DFT results

Na2Ga2OSe3 (space group C2) by HISS → computed band gap 3.3 eV
tetragonal Cd₂Zn₃Te₅ (space group I4̄m2, #119) by MACE-MPA-0 (machine-learned potential) → shear modulus (Hill average) 15.85 GPa, Young's modulus (Hill average) 42.08 GPa, elastic constant C11 67.03 GPa, elastic constant C12 18.45 GPa, elastic constant C13 34.72 GPa, elastic constant C33 55.61 GPa
tetragonal CaTe₂ (space group I4/mcm, #140) by DFT-r2SCAN → elastic constant C33 62.01 GPa, elastic constant C44 20.93 GPa, Poisson's ratio (Hill average) 0.259
hexagonal Ti₃Ir₂NiAl₃ (space group P6̄2m, #189) by DFT-r2SCAN → lattice constant a 7.112 Å, lattice constant c 3.021 Å, density 8.380 g/cm³, mean distance to the nearest neighbour 2.547 Å, shortest distance from Al to its first shell of neighbours 2.405 Å, longest distance from Al to its first shell of neighbours 2.405 Å
tetragonal LaGa₂Sb (space group P4/mmm, #123) by DFT-PBEsol → bulk modulus 65 GPa
NiAu2Zn (space group Pmmm) by DFT-r2SCAN → lowest optical phonon at the zone centre (negative if imaginary) 67.15 cm⁻¹
YSc3O6 (space group R-3) by WC (remark: doubtful: it includes the strain energy of another functional's geometry) → formation energy -3.7 eV/atom
trigonal Ac₂O₃ (space group P3̄m1, #164), at 16 GPa by DFT-r2SCAN (remark: without LO-TO splitting) → highest zone-center phonon 456 cm-1